Computed values

When the (101) face of La4YSn3 in I4/mcm (5.6 Å thin film) is calculated with DFT-HSE06 (remark: doubtful: it includes the strain energy of another functional's geometry), the E_surf is 0.87 J/m².
We ran DFT-HSE06 on the (11-20) face of LaIrAs2 in R-3m (6.1 Å thin film) (remark: doubtful: it includes the strain energy of another functional's geometry) and found that its E_surf is 1.28 J/m².
When the (110) face of FePt4Pd in P4/mmm (5.8 Å thin film) is calculated with DFT-HSE06, the net spin moment is 0.79 Bohr magnetons per atom.
We ran DFT-r2SCAN on the neutral S vacancy (next to 1 Nb and 2 W) in NbW3S6Se2 in Imm2 (24-atom cell, μi = μi(pure element)) (remark: doubtful: it includes the strain energy of another functional's geometry) and found that its E_form is 3.21 eV.
When Ge incorporated on the Sb sublattice (site 2 of 5) in Ga2Al4AsSb5 in C2 (1-in-15 replacement) is calculated with r2SCAN+rVV10, the energy of substitution is 0.96 eV.
When a neutral Sc vacancy (14-fold site) in Sc9Ga3O2 in P-3m1 (28-atom cell, from the pure elements) is calculated with MACE-MPA-0 (machine-learned potential), the E_form is 0.82 eV.
When Te incorporated on the As sublattice in Zn2Si2P3As in C2 (1-in-4 replacement) is calculated with DFT-r2SCAN, the a is 11.88 Å, the unit-cell edge length b is 5.443 Å, the lattice parameter c is 5.488 Å, the average nearest-neighbor distance at the 4-coordinate dopant site is 2.624 Å and the ΔV_atom/V_atom is 1.410 %.
When the (110) surface of Hf3Zr2CN4 in I4mm (6.8 Å film) is calculated with DFT-PBEsol, the work function Φ is 2.53 eV.